Computed values

crystal & space group & system & method & remark & result \\
\hline
hexagonal Pd3Ni3Ge2Si & P-62m, no. 189 & - & DFT-r2SCAN & - & DOS within ~0.2 eV of E_F 0.268 states/eV per atom \\
tetragonal ZrAu2 & I4/mmm, no. 139 & - & DFT (LDA) & - & DOS within ~0.2 eV of E_F 0.582 states/eV per atom; avg. Fermi velocity v_F 2.430 10⁵ m/s \\
orthorhombic HfRuSi & Pnma, no. 62 & (100) surface, 9.5 Å film & DFT-HSE06 & - & DOS within ~0.2 eV of E_F 0.475 states/eV per atom \\
CaScZnGa & - & film with its surfaces parallel to the (110) planes, about 7 Å thick & DFT (LDA) & - & DOS within ~0.2 eV of E_F 0.654 states/eV per atom \\
hexagonal ZrNiCuAl & P-6m2, no. 187 & (11-20) surface, 4.1 Å film & optPBE-vdW & - & DOS within ~0.2 eV of E_F 0.761 states/eV per atom \\
tetragonal Sc5GeS4 & I4/m, no. 87 & (110) surface, 11.7 Å film & optB86b-vdW & - & DOS within ~0.2 eV of E_F 0.529 states/eV per atom \\
tetragonal Ni8Al & I4/mmm, no. 139 & (001) surface, 7.0 Å film & HISS & doubtful: the run may have ended in a false, metastable or unconverged electronic or spin state & DOS within ~0.2 eV of E_F 0.215 states/eV per atom; near-E_F spin polarization 25.12 %; maximum local spin moment 0.979 Bohr magnetons \\
ordered Mg0.2Cd0.8O & - & film with its surfaces parallel to the (001) planes, about 9 Å thick, with Hg for the outermost Cd & DFT (LDA) & - & DOS within ~0.2 eV of E_F 0.260 states/eV per atom \\